First-principles data

With optB86b-vdW, we obtain for orthorhombic GeHf3SiTa [No. 39] a DOS near E_F (about ±0.4 eV) of 0.419 states/eV per atom. With r²SCAN+SOC, we obtain for a neutral Ag vacancy (next to 9 Ag and 3 Cu) in Ag2CuAl2 [R3m] (35-atom cell) a DOS near E_F (about ±0.4 eV) of 0.295 states/eV per atom. With BEEF-vdW, we obtain for a neutral Ca interstitial in CaAg4P2 [Cmmm] (35-atom cell) a DOS near E_F (about ±0.4 eV) of 0.235 states/eV per atom. With rev-vdW-DF2, we obtain for a neutral Sr-on-Al antisite (site 1 of 3) in tetragonal Al6SrZn2 [No. 123] (cell size N_atoms = 36) a DOS near E_F (about ±0.4 eV) of 0.411 states/eV per atom. Calculations on Ce substituting for Ti in Ti3Sn [Pm-3m] (1 in 24) with DFT (PBEsol) yield a DOS near E_F (about ±0.4 eV) of 1.430 states/eV per atom. Calculations on Sb substituting for Si in Ba2Ga3Si [P-6m2] (1 in 4) with optB88-vdW yield a DOS near E_F (about ±0.4 eV) of 0.509 states/eV per atom. Calculations on Bi substituting for Zr in HfZr2NbN4 [P4/mmm] (1 in 8) with AM05 yield a DOS near E_F (about ±0.4 eV) of 0.349 states/eV per atom. Calculations on C-site N in triclinic C2OZr4 [No. 2] (1-in-10 replacement) with r²SCAN+SOC yield a DOS near E_F (about ±0.4 eV) of 0.336 states/eV per atom. Calculations on a neutral vacant Zr site (site 2 of 2) in hexagonal C2SeSnZr4 [No. 187] (cell size N_atoms = 32) with rSCAN (remark: doubtful) yield a DOS near E_F (about ±0.4 eV) of 0.273 states/eV per atom. Calculations on Co substituting for Ni (site 1 of 2) in Ni3Al2 [Fdd2] (1 in 18) with r²SCAN+rVV10 yield a DOS near E_F (about ±0.4 eV) of 0.662 states/eV per atom. Calculations on Er substituting for Y in YVGe [P4/nmm] (1 in 8) with DFT (PBEsol) yield a DOS near E_F (about ±0.4 eV) of 1.037 states/eV per atom, a spin polarisation in the vicinity of the Fermi level of -15.38 %, a net magnetic moment of the simulation cell (spin only) of 6.46 Bohr magnetons and a largest on-site spin moment of 2.675 Bohr magnetons. Calculations on VWMoPd [I4mm] with HSE06 hybrid DFT (remark: doubtful: the average over energy may be far from the value at the Fermi level itself, and can even change the other way) yield a DOS near E_F (about ±0.4 eV) of 0.505 states/eV per atom. Calculations on a neutral Ge interstitial in Y8Ge3PS4 [R-3m] (32-atom cell) with DFT-LDA yield a DOS near E_F (about ±0.4 eV) of 0.266 states/eV per atom. With GAM, we obtain for a neutral Ni-on-Au antisite in cubic AuCNi3 [No. 221] (cell size N_atoms = 35) a DOS near E_F (about ±0.4 eV) of 0.895 states/eV per atom, a spin polarisation in the vicinity of the Fermi level of -17.40 %, a net magnetic moment of the simulation cell (spin only) of 2.896 Bohr magnetons and a largest on-site spin moment of 0.840 Bohr magnetons. Calculations on P-site Te in orthorhombic CoCrP [No. 62] (1-in-8 replacement) with AM05 yield a DOS near E_F (about ±0.4 eV) of 0.984 states/eV per atom, a spin polarisation in the vicinity of the Fermi level of 30.43 %, a net magnetic moment of the simulation cell (spin only) of 15.28 Bohr magnetons and a largest on-site spin moment of 1.758 Bohr magnetons. Calculations on tetragonal AgHfPt6 [No. 123] with AM05 yield a DOS near E_F (about ±0.4 eV) of 0.790 states/eV per atom. With r2SCAN meta-GGA, we obtain for N-site C in cubic NTaTi3 [No. 221] (1-in-8 replacement) a DOS near E_F (about ±0.4 eV) of 0.616 states/eV per atom. Calculations on a neutral vacant W site (next to 1 Nb and 7 Ta) in orthorhombic NbTa5W6 [No. 71] (cell size N_atoms = 24) with r²SCAN+SOC yield a DOS near E_F (about ±0.4 eV) of 0.851 states/eV per atom. Calculations on a neutral F vacancy (2-fold site) in PdHF6 [C2/m] (32-atom cell) with r²SCAN+D3(BJ) yield a DOS near E_F (about ±0.4 eV) of 0.526 states/eV per atom. Calculations on Sn substituting for In (site 2 of 2) in Pt4Pd5In4 [P-1] (1 in 8) with r²SCAN+rVV10 yield a DOS near E_F (about ±0.4 eV) of 0.413 states/eV per atom. Calculations on a neutral In-on-Yb antisite in tetragonal CoIn5Yb [No. 123] (cell size N_atoms = 28) with HSE06 hybrid DFT (remark: doubtful) yield a DOS near E_F (about ±0.4 eV) of 0.387 states/eV per atom. With MGGAC, we obtain for Er-site Lu in orthorhombic C2ErNi [No. 38] (25% Lu doping) a DOS near E_F (about ±0.4 eV) of 0.289 states/eV per atom, a spin polarisation in the vicinity of the Fermi level of -11.03 %, a net magnetic moment of the simulation cell (spin only) of 9.191 Bohr magnetons and a largest on-site spin moment of 2.979 Bohr magnetons. With vdW-DF-C09, we obtain for a neutral In-on-La antisite (next to 3 Ge and 4 In) in La2InGe [Amm2] (28-atom cell) a DOS near E_F (about ±0.4 eV) of 0.827 states/eV per atom. With HSE06 hybrid DFT, we obtain for As-site P in tetragonal AsPt5Zn [No. 123] (1-in-4 replacement) a DOS near E_F (about ±0.4 eV) of 0.330 states/eV per atom. With r2SCAN meta-GGA, we obtain for orthorhombic AgCaLaSi3 [No. 69] a DOS near E_F (about ±0.4 eV) of 0.348 states/eV per atom. Calculations on Y-site In (next to 2 B and 4 Se) in tetragonal BSe4Y5 [No. 87] (1-in-15 replacement) with HSE12s yield a DOS near E_F (about ±0.4 eV) of 0.329 states/eV per atom. With HISS, we obtain for Sc substituting for Hf (site 1 of 2) in Hf4NbC5 [C2/m] (1 in 12) a DOS near E_F (about ±0.4 eV) of 0.137 states/eV per atom. With r2SCAN meta-GGA, we obtain for monoclinic ordered MoSe1.5Te0.5 [No. 6] a DOS near E_F (about ±0.4 eV) of 0.253 states/eV per atom. With DFT (PBEsol), we obtain for Mn substituting for Al in fluorite-type PtAl2 [Fm-3m] (1 in 16) a DOS near E_F (about ±0.4 eV) of 0.428 states/eV per atom, a spin polarisation in the vicinity of the Fermi level of -8.10 %, a net magnetic moment of the simulation cell (spin only) of 3.88 Bohr magnetons and a largest on-site spin moment of 3.666 Bohr magnetons. Calculations on monoclinic As3Se2 [No. 12] with r²SCAN+D3(BJ) (remark: doubtful: the cells may differ in a second way, such as a distortion that only some of them made, so their differences needn't come from the stated change) yield a DOS near E_F (about ±0.4 eV) of 0.354 states/eV per atom. Calculations on Mo substituting for Sc (site 3 of 3) in Sc5O2 [P-1] (1 in 20) with BLYP yield a DOS near E_F (about ±0.4 eV) of 0.983 states/eV per atom. With r2SCAN meta-GGA, we obtain for cubic B12U [No. 225] a DOS near E_F (about ±0.4 eV) of 0.267 states/eV per atom.